Calculated properties

PBE0 predicts that TmRbBr$_{4}$ (space group C2/c, no. 15) (remark: 4f levels left out) has a DFT-PBE0 energy gap E$_{g}$ of 6.12 eV.

PBE0 predicts that inverse spinel SnZn$_{2}$O$_{4}$ (space group Imma, no. 74) has a DFT-PBE0 energy gap E$_{g}$ of 3.53 eV.

PBE0 predicts that KRbSiS$_{3}$ (space group C2/m, no. 12) has a DFT-PBE0 energy gap E$_{g}$ of 4.59 eV.

PBE0 predicts that Mg$_{2}$Ge$_{3}$O$_{8}$ (space group C2/m, no. 12) has a DFT-PBE0 energy gap E$_{g}$ of 6.05 eV.

PBE0 predicts that La$_{2}$Sr$_{2}$O$_{5}$ (space group R$\bar{3}$m, no. 166) has a DFT-PBE0 energy gap E$_{g}$ of 5.79 eV.

PBE0 gives Ca5Ta4O15 (space group P-3c1) a DFT-PBE0 energy gap E$_{g}$ of 6.02 eV.

PBE0 predicts that fersmite (Nb$_{2}$CaO$_{6}$) has a DFT-PBE0 energy gap E$_{g}$ of 6.11 eV.

PBE0 predicts that InNb3O9 (space group P21/m) has a DFT-PBE0 energy gap E$_{g}$ of 4.77 eV.

PBE0 predicts that Bi7FeSb24S48 (space group P1) has a DFT-PBE0 energy gap E$_{g}$ of 2.04 eV.

PBE0 predicts that YSb$_{3}$O$_{9}$ (space group P2$_{1}$/m, no. 11) has a DFT-PBE0 energy gap E$_{g}$ of 4.11 eV.

PBE0 gives Mo$_{2}$Bi$_{28}$O$_{47}$ (space group P1, no. 1) a DFT-PBE0 energy gap E$_{g}$ of 3.24 eV.

PBE0 gives La$_{2}$O$_{4}$ (space group C2/m, no. 12) a DFT-PBE0 energy gap E$_{g}$ of 6.03 eV.